First-principles data

crystal  symmetry  case  theory  remark  result  experiment
RuNi3Cu4  Cmm2  +3.38% shear strain between [010] and [100]  DFT-HSE06  -  density of electronic states g(E) within roughly 0.2 eV on either side of the Fermi level 0.288 states/eV per atom; spin polarisation near the Fermi level -17.99 %; maximum spin magnetic moment on a single atom 1.459 Bohr magnetons  -
AlB2-type TiB₂  -  +3.6% uniaxial strain along [11-20]  BLYP  -  density of electronic states g(E) within roughly 0.2 eV on either side of the Fermi level 0.151 states/eV per atom; mean Fermi velocity ⟨vF⟩ 4.132 10⁵ m/s; elastic strain energy 19.07 meV/atom; tension-positive uniaxial stress 18.95 GPa  -
tetragonal Cr₇Ga  I4/mmm  -  DFT-r2SCAN  doubtful  density of electronic states g(E) within roughly 0.2 eV on either side of the Fermi level 0.064 states/eV per atom; spin polarisation near the Fermi level -62.26 %; Hill-averaged shear modulus GH 118.6 GPa; aggregate Young's modulus Y (VRH) 264.6 GPa; elastic tensor component C11 274.9 GPa; elastic tensor component C12 30.51 GPa  -
rhombohedral Hf₂In₂C  R3̄m  +1.5% biaxial strain in the (0001) plane  r2SCAN+SOC  -  density of electronic states g(E) within roughly 0.2 eV on either side of the Fermi level 0.328 states/eV per atom  -
tetragonal WNi₄Pd₂Zn  P4̄m2  -  DFT-r2SCAN  -  density of electronic states g(E) within roughly 0.2 eV on either side of the Fermi level 0.281 states/eV per atom  -
Rb4IrS4  C2/m  on the lattice of Cs4IrS4  vdW-DF-cx  -  density of electronic states g(E) within roughly 0.2 eV on either side of the Fermi level 0.558 states/eV per atom; spin polarisation near the Fermi level -70.82 %; maximum spin magnetic moment on a single atom 1.156 Bohr magnetons  -
hexagonal GdTiO₃  P6₃/mmc  -  DFT-PBEsol  -  density of electronic states g(E) within roughly 0.2 eV on either side of the Fermi level 0.757 states/eV per atom; spin polarisation near the Fermi level -62.13 %; maximum spin magnetic moment on a single atom 6.718 Bohr magnetons  -
tetragonal Mn₃Co₄Pt  P4̄m2  +3% shear strain between [100] and [001]  DFT-PBEsol  doubtful  density of electronic states g(E) within roughly 0.2 eV on either side of the Fermi level 1.090 states/eV per atom; spin polarisation near the Fermi level -41.02 %; elastic strain energy 8.153 meV/atom; tangential stress 5.239 GPa  -
orthorhombic Zr₃Sn₃Ta₂N₂  Fmmm  -  DFT-HSE06  -  density of electronic states g(E) within roughly 0.2 eV on either side of the Fermi level 0.400 states/eV per atom  -
tetragonal Ta₃Cr₅  P4/mmm  -  BEEF-vdW  -  density of electronic states g(E) within roughly 0.2 eV on either side of the Fermi level 0.642 states/eV per atom  -
Co4Cu5  I4/mmm  -  SOGGA  -  density of electronic states g(E) within roughly 0.2 eV on either side of the Fermi level 0.985 states/eV per atom; spin polarisation near the Fermi level -65.89 %; maximum spin magnetic moment on a single atom 1.505 Bohr magnetons  -
rhombohedral Rb₂KHg₃Bi₂  R3̄m  -  DFT-r2SCAN  -  density of electronic states g(E) within roughly 0.2 eV on either side of the Fermi level 0.698 states/eV per atom  -
cubic Ti  Fd3̄m  -  DFT-PBEsol  -  density of electronic states g(E) within roughly 0.2 eV on either side of the Fermi level 1.237 states/eV per atom; spin polarisation near the Fermi level -30.66 %; Hill-averaged shear modulus GH 39.14 GPa; aggregate Young's modulus Y (VRH) 104.2 GPa; elastic tensor component C11 155.0 GPa; elastic tensor component C12 76.47 GPa  Ti (P63/mmc): shear modulus 42 GPa (293 K); Ti (hcp, P63/mmc): Young's modulus 117 GPa
tetragonal CaNi₂AlSi  I4̄m2  -  LAK  -  density of electronic states g(E) within roughly 0.2 eV on either side of the Fermi level 0.536 states/eV per atom  -
Rh3GaGe2  P6/mmm  -  DFT-HSE06  -  density of electronic states g(E) within roughly 0.2 eV on either side of the Fermi level 0.286 states/eV per atom  -
monoclinic Sn₄Se₅S  C2/m  -  r2SCAN-L  -  density of electronic states g(E) within roughly 0.2 eV on either side of the Fermi level 0.312 states/eV per atom  -
orthorhombic Zn₅Se₄Te  Immm  -  TASK  doubtful  density of electronic states g(E) within roughly 0.2 eV on either side of the Fermi level 0.098 states/eV per atom  -
Sc2PdSi2  C2/m  -  MS0  doubtful: the average over energy may be far from the value at the Fermi level itself, and can even change the other way  density of electronic states g(E) within roughly 0.2 eV on either side of the Fermi level 0.655 states/eV per atom  -
cubic MnPtNiGa  F4̄3m  at 8 GPa  DFT-PBEsol  -  density of electronic states g(E) within roughly 0.2 eV on either side of the Fermi level 0.607 states/eV per atom; mean Fermi velocity ⟨vF⟩ 4.653 10⁵ m/s; spin polarisation near the Fermi level -28.83 %; maximum spin magnetic moment on a single atom 3.437 Bohr magnetons  -
Ta2Al3  Cmcm  at 15 GPa  optB88-vdW  -  density of electronic states g(E) within roughly 0.2 eV on either side of the Fermi level 0.535 states/eV per atom  -
AgCuCoSn  Pmmm  +1.5% shear strain between [010] and [100]  DFT-PBEsol  -  density of electronic states g(E) within roughly 0.2 eV on either side of the Fermi level 0.641 states/eV per atom; mean Fermi velocity ⟨vF⟩ 3.673 10⁵ m/s; elastic strain energy 0.929 meV/atom; tangential stress 1.380 GPa  -
rock salt InAs  -  at 1 GPa  rSCAN  -  density of electronic states g(E) within roughly 0.2 eV on either side of the Fermi level 0.533 states/eV per atom; mean Fermi velocity ⟨vF⟩ 8.110 10⁵ m/s  -
tetragonal RhCo₃Al₄  P4/mmm  +2.25% uniaxial strain along [001]  DFT-HSE06  -  density of electronic states g(E) within roughly 0.2 eV on either side of the Fermi level 0.222 states/eV per atom  -
monoclinic MgCd₂Hg₂Te₅  C2/m  at 2 GPa  DFT-PBEsol  -  density of electronic states g(E) within roughly 0.2 eV on either side of the Fermi level 0.421 states/eV per atom  -
monoclinic PdCu₂F₅  C2/m  on the lattice of PdAg2F5  DFT-r2SCAN  doubtful: the average over energy may be far from the value at the Fermi level itself, and can even change the other way  density of electronic states g(E) within roughly 0.2 eV on either side of the Fermi level 0.469 states/eV per atom  -
orthorhombic Ni₃Al  Cmmm  -  WC  -  density of electronic states g(E) within roughly 0.2 eV on either side of the Fermi level 0.895 states/eV per atom  -
tetragonal Pd₄NiCuGa₂  P4/mmm  -  HSEsol  -  density of electronic states g(E) within roughly 0.2 eV on either side of the Fermi level 0.292 states/eV per atom  -
monoclinic NaInAs  C2/m  -  DFT-PBEsol  -  density of electronic states g(E) within roughly 0.2 eV on either side of the Fermi level 0.107 states/eV per atom  -
orthorhombic Zr₂FeAu  Pmc2₁  -  DFT-PBEsol  -  density of electronic states g(E) within roughly 0.2 eV on either side of the Fermi level 0.912 states/eV per atom  -
tetragonal LaCoO₃  P4/mbm  -  DFT-PBEsol  -  density of electronic states g(E) within roughly 0.2 eV on either side of the Fermi level 0.793 states/eV per atom; spin polarisation near the Fermi level -69.65 %; maximum spin magnetic moment on a single atom 1.160 Bohr magnetons  -
body-centered cubic Ag  -  -  DFT-PBEsol  -  density of electronic states g(E) within roughly 0.2 eV on either side of the Fermi level 0.280 states/eV per atom; mean Fermi velocity ⟨vF⟩ 13.75 10⁵ m/s  -
trigonal ZnHg₂SSe₂  P3m1  at 3 GPa  HSE12s  -  density of electronic states g(E) within roughly 0.2 eV on either side of the Fermi level 0.274 states/eV per atom  -